DFT results

4H-SiC, pair made of silicon on the carbon site and a fluorine interstitial, 4H polytype, charge 0, spin 1/2, on the hexagonal site of C, about Cs symmetry, nucleus: Si with 3 C at 1.87 to 1.88 Å and 1 Si at 2.18 Å, 2.18 Å from the atom with the most spin, mean of 2 alike
functional: DD-PBE0 on HSE06 geometries
remark: this charge is never the stable one; the isotropic part lacks core polarization
isotropic ²⁹Si hyperfine coupling a: -4.08 MHz
axial ²⁹Si hyperfine coupling b (A∥ = a + 2b): -2.92 MHz